Calculated properties

| compound | symmetry | method | remark | top optical phonon [cm-1] |
|---|---|---|---|---|
| SiSn | Imm2, #44 | GFN1-xTB (tight binding) | without LO-TO splitting | 452 |